First-principles data

Crystal	Symmetry	Case	Method	Result
lanthanum nickel phosphide (La$_{2}$NiP$_{2}$)	P6$_{3}$/mmc	(10$\bar{1}$4) facet, spin-restricted	r²SCAN	specific surface energy 1.04 J/m2
CsRb2TlNd4Te8	C2/m	-	r2SCAN+rVV10	modulus of elasticity in shear 18 GPa; Young's modulus 45 GPa